Computed values

At the WC level, HfNb2Si2 (100) in P4/mbm (t_film = 13.6 Å) (remark: doubtful: it includes the strain energy of another functional's geometry) shows a surface energy γ of 2.81 J m-2.